Simulation summary

formula & symmetry & case & theory & remark & result \\
\hline
gaseous GaMe2(OPh) & - & name: dimethyl(phenoxo)gallium & ωB97M-V//ωB97X-D3(BJ) & - & weight of Ga-centered 4p orbitals in the relaxed anion's excess-electron orbital 45 %; weight of Ga-centered 4s orbitals in the relaxed anion's excess-electron orbital 20 %; weight of C-centered 2p orbitals in the relaxed anion's excess-electron orbital 12 %; weight of H-centered 1s orbitals in the relaxed anion's excess-electron orbital 6 %; weight of O-centered 2p orbitals in the relaxed anion's excess-electron orbital 4 %; fraction of the relaxed anion's excess-electron orbital outside the occupied free-atom shells 10 % \\
tetragonal (P4mm) PbTiO$_{3}$(001) sandwiched between short-circuited Pt(001) electrodes & - & 25 cation planes thick, ending in TiO2, fcc Pt strained to fit the film, abrupt single-domain model & r2SCAN+rVV10 & not checked against measurements & normal component of the electric field within the film (negative if directed against the polarisation) -0.9 MV/cm \\
single Cu atom on suspended single-layer 1H-WS$_{2}$ with one V_S in the top face & - & - & r2SCAN+rVV10 & not checked against measurements & energy barrier for penetration through the sheet from above, measured from the landing site 5.57 eV; crossing barrier from the lower face to the upper face, with the landed adatom as initial state 4.33 eV \\
the gas-phase dissociative electron attachment e⁻ + Sb(CF3)3 → Sb(CF3)2 + CF3⁻ & - & - & B2GP-PLYP-D3(BJ)//ωB97X-D3(BJ) & not checked against measurements & thermochemical onset at 0 K 0.58 eV \\
low-density a-InGaZnO$_{4}$ model with ρ = 5.24 g·cm⁻³ & - & Ga atom (bonded to 5 O at 1.85 to 2.15 Å), melt-quench model no. 2, without defects & LAK on r2SCAN geometries & such values missed their lab check; a learned potential made the glass & NQCC C_Q for Ga-71 -17.4 MHz \\
Al$_{3}$Sc (scandium trialuminide) & Pm$\bar{3}$m, #221 & point defect Al$_{\mathrm{i}}$ & LAK + defect scattering theory & not checked against measurements & specific residual resistivity (dilute limit) 10.3 μΩ cm per at.% \\
clean (10$\bar{1}$0) surface of AlN & - & surface Al atom (bonded to 3 N, and to F of the adsorbate; 0.2 Å below the adsorbate-free surface's top heavy atom; one of 2 alike) beside intact adsorbed SiF4, adsorption density 1.08 nm⁻² & r2SCAN+rVV10 & at best metastable, as a reacted form is lower & distance from Al to its nearest bonded N neighbour 1.77 Å; longest Al–N bond length 1.85 Å; Al–F bond length to the adsorbate 2.16 Å \\
gaseous TeHCl & - & name: chlorohydridotellurium & B2GP-PLYP-D3(BJ)//ωB97X-D3(BJ) & - & adiabatic electron affinity EA_ad 1.70 eV \\
gaseous ReO2Me & - & name: methyldioxorhenium & ωB97X-D3(BJ) & - & zero-point vibrational energy (ZPVE) 1.104 eV; harmonic wavenumber of the lowest-frequency vibration 146 1/cm; highest vibrational frequency in the harmonic approximation 3220 1/cm \\
Si-terminated MoSi$_{2}$(10$\bar{1}$1) slab (hexagonal bulk structure) with CHC(CH)CH adsorbed & - & - & rev-vdW-DF2 & this method missed its lab check & formation energy relative to CH$_{4}$(g) and H$_{2}$(g) 3.93 eV \\
amorphous Al$_{2}$O$_{3}$ with 7.2 OH/nm² & - & reaction Si(nPr)Cl3 → SiC3H7Cl2* + Cl* (Si(nPr)Cl3 = trichloro(propyl)silane), cell footprint 1.11 nm² & r2SCAN+rVV10 & this method missed its lab check on barriers; one patch of a glass that a learned potential made; the slab has a lower form & transition-state energy relative to the separated reactants -0.40 eV \\
polar orthorhombic (Pca21) ZrO2 with Fe on 18.8% of the cation sites and compensating vacancies on 4.69% of the O sites & - & stress-free, one quasi-random Zr26Fe6O61 cell & r2SCAN+rVV10 & not checked against measurements & mean optical dielectric constant 5.28 \\
the reaction Cu(acac)2* → Cu(CH3C(O)CHC(CH2)O)(acac)* + H* on Cu(111) & - & acac: acetylacetonate & rev-vdW-DF2 & this method missed its lab check & forward activation barrier from the adsorbed reactant 1.10 eV; E$_{TS}$ relative to the gas-phase reactant -0.45 eV \\
monoclinic ZrO$_{2}$ (P21/c) with compensating vacancies on 3.12% of the O sites and 12.5 cat.% Al successively filling adjacent cation planes perpendicular to the b axis of the polar phase & - & Zr$_{28}$Al$_{4}$O$_{62}$ supercell, cell shape and volume relaxed to zero stress & r2SCAN+rVV10 & the monoclinic phase is strongly distorted & unit-cell angle β 99.3 deg; cell volume per cation 34.53 Å^3 \\
gaseous Rh(hfac)(C2H4) & - & name: (ethylene)(hexafluoroacetylacetonato)rhodium & PBE0-D3(BJ)//ωB97X-D3(BJ) & - & singlet-to-triplet electronic energy change 0.30 eV \\
polar orthorhombic (Pca21) Hf0.5Zr0.5O2 & - & (101) film at 0% biaxial strain, one quasi-random Hf16Zr16O64 cell, single domain, axis 1 the long one and 3 along the polarization as counted from fluorite & DFT (LDA) & not checked against measurements & piezoelectric modulus d$_{33}$,f of a laterally clamped film along the surface normal -3.18 pm/V \\
OH⁻ formation from SiH(OH)$_{3}$ by gas-phase DEA with loss of neutral SiH(OH)$_{2}$ & - & - & CCSD(T)//ωB97X-D3(BJ) & not checked against measurements & thermochemical onset at 0 K 4.06 eV \\
MoHCl$_{4}$ on Mo(110) & - & - & RPBE//rev-vdW-DF2 & the same calculation in rev-vdW-DF2 missed its lab check; some starts fell apart, so it may be short-lived & formation energy with Mo(s), HCl(g) and H$_{2}$(g) as reference states -3.64 eV \\
model SiOCH: methylated a-SiO$_{2}$, 2.8 Si-CH$_{3}$ nm⁻², 1.4 OH nm⁻² & - & reaction O-H* + MoCl5 → O-MoCl4* + HCl at a full inhibitor layer of butylphosphonic acid (bound by BuPO3H2 + OH* → PC4H10O3* + H2O; 0.7 per nm²), A = 1.45 nm², P = 10 Pa & transition-state theory on HSE06-D3(BJ)//r2SCAN+rVV10 & not checked against measurements; one patch of a glass that a learned potential made; the slab may have a lower form; with estimated vibrations & log10(k/s⁻¹) from the adsorbed state at 400 °C -9.8 \\
non-crystalline In-Ga oxide of metal composition In:Ga = 1:5 & - & O atom (bonded to 1 In and 2 Ga; to 1 In and 3 Ga without the defect; 2.19 Å from the defect) at an O vacancy (charge +2; the missing O was bonded to 1 In and 2 Ga; nearest metals Ga at 2.0 Å, In at 2.4 Å, Ga at 2.5 Å, Ga at 3.4 Å and Ga at 3.7 Å) & HSE06 on r2SCAN geometries & such values missed their lab check; a learned potential made the glass; the structure isn't a minimum in HSE06; includes a lasting rearrangement of the glass & ¹⁷O QCC (C_Q) 4.68 MHz \\
the gas-phase ion-pair formation e⁻ + Mo(NtBu)(NMe2) → Mo(NMe2)⁻ + NtBu⁺ (rearranged) + e⁻ & - & - & ωB97M-V//ωB97X-D3(BJ) & not checked against measurements & thermochemical onset at 0 K 9.95 eV \\
V_O near the SiO$_{2}$/Si(001) interface, model 2 & - & interface 1, depth 3.9 Å into a-SiO$_{2}$, 2 silicon neighbors & TASK & one site in one model; shallow levels aren't counted & stable defect charge state q from VBM to CBM of Si 0.00 e \\
GaAs (gallium arsenide) & F$\bar{4}$3m, #216 & As primary knock-on atom (PKA), PKA bonded to 4 Ga, 144-atom supercell, T = 0 K, recoil about 3° off [110] and 33° from the direction to a bonded neighbor, impact parameter 0.2 Å with the As atom 4.0 Å ahead & r2SCAN molecular dynamics & not checked against measurements & TDE for any surviving defect 26.0 eV; E$_{d}$ (Frenkel defect, not necessarily of the primary knock-on atom) 26.0 eV \\
fluorine interstitial (F_i) in amorphous In-Zn oxide with In:Zn = 1:5 & - & fluoride site at q = -1, F–Zn bond lengths 1.98 and 1.98 Å, Fermi level at the CBM, referenced to ½F$_{2}$ & DFT (r2SCAN) & a learned potential made the glass; not checked against measurements; one site in one model & defect formation energy E^f[X^q] for q = -1 -3.15 eV \\